DFT results

r2SCAN ΔSCF run on corundum (alumina), F-F pair (F_O–F_O), charge 0, atom: Al with 4 O at 1.86 to 2.06 Å and 1 F at 2.41 Å, 2.4 Å from the defect (remark: such values missed their lab check, which had only other elements) finished: E_B(Al 2p) − E_B(Al 2p, perfect crystal) = -1.66 eV, initial-state contribution to the Al 2p core-level shift relative to the perfect crystal = -0.93 eV, screening contribution to the Al 2p binding-energy shift with respect to the pristine crystal = -0.73 eV
PBEsol ΔSCF on r2SCAN geometries run on wurtzite AlN (space group P63mc), Ge on Al's site next to a vacancy of N, charge +2, atom: Al with 3 N at 1.83 to 1.85 Å, 2.1 Å from the defect (remark: such values missed their lab check, which had only other elements) finished: E_B(Al 2p) − E_B(Al 2p, perfect crystal) = 1.37 eV